Simulation summary

DFT (r2SCAN) gives the (121) surface of LaPd₅P₂ [No. 71] an electron work function of 4.2 eV. DFT (r2SCAN) predicts that Ba₂₄Te₁₅SO₇₂ [No. 156] has a theoretical electronic band gap of 2.7 eV. DFT (r2SCAN) gives CoIr₃ [No. 139] a volume of 14 Å3/atom. DFT (r2SCAN) gives CsK(ClO₄)₂ [No. 166] a STH level depth of 2.78 eV and a self-trapping energy for holes of 1.148 eV. r2SCAN+rVV10 gives Hg₄CdTe₅ [No. 119] a magnetic moment of 0.0 μB/atom. r2SCAN+rVV10 predicts that LiBeN [No. 14] has a theoretical Eg (direct) of 3.42 eV. DFT (r2SCAN) predicts that Zr₂₆RuO₅₄ [No. 225] has a calculated density of 6.26 g/cc, an energy above the convex hull of competing phases of 72 meV per atom and a cohesion energy of 7.36 eV per atom. HSE06 with spin-orbit coupling gives PbS2 [I4/mcm] an offset of the lowest direct bandgap above the fundamental bandgap (HSE06 hybrid functional with spin–orbit interaction) of 0.87 eV and a spin–orbit lowering of the HSE06 gap Eg of 0.28 eV. DFT (r2SCAN) gives the (100) surface of DyAsO4 [I41/amd] a surface energy per unit area of 0.7 J m-2. DFT (r2SCAN) predicts that BaCa₃Pb₂O₈ [No. 6] has a heat of formation of -2.3 eV per atom. r2SCAN+rVV10 gives Y3Ni6Zn2 [Im-3m] a volume of 15 Å3/atom. DD-r2SCANH with spin-orbit coupling predicts that Na2TiGeO5 [P4/nmm] has a theoretical electronic band gap of 7.1 eV. DFT (r2SCAN) predicts that the (102̄) surface of Ti₄Cu₂In₅ [No. 10] has an electron work function of 4.3 eV. the study of a defect (r2SCAN, against HSE06's band edges) gives Ga at an interstitial site in In₄GeS₄ [No. 205] a ΔHf of the defect at EF = E_VBM + Eg/2 in its most favorable growth limit of 0.91 eV and a formation energy of the interstitial with the Fermi level at midgap, referenced to the pure element of 0.80 eV. DFT (r2SCAN) predicts that Tm6Fe2Tl [Immm] has an elastic shear modulus of 31 GPa and a tensile modulus of 80 GPa. hybrid DFT (HSE06) gives Ba₇CaNb₄V₄O₂₄ [No. 1] a volume of 13 Å3/atom. hybrid DFT (HSE06) predicts that PbTiO3 [Pbam] has a heat of formation of -2.3 eV per atom. In experiments on PbTiO3 (distorted CaTiO3 type, P4mm), the formation enthalpy is -286.5 kcal/mol, or -2.485 eV/atom (298 K). hybrid DFT (HSE06) predicts that SnV₃O₈ [No. 3] has a volume of 10 Å3/atom. r2SCAN+rVV10 predicts that the (110) surface of CeRu2CP [Cmcm] has a surface energy per unit area of 2.1 J m-2. DFT (r2SCAN) gives the (100) surface of Zr₂BN [No. 141] a surface energy per unit area of 1.6 J m-2. DFT (r2SCAN) predicts that HoIrGe [Pnma] has a volume of 18 Å3/atom. DFT (r2SCAN) predicts that the (111) surface of Sc2NiSi3 [Pmmn] (no spin) has a surface energy per unit area of 1.5 J m-2. r2SCAN+rVV10 predicts that villiaumite (NaF) has a magnetic moment of 0.0 μB/atom. r2SCAN+rVV10 predicts that KSCN [No. 57] has a magnetic moment of 0.0 μB/atom.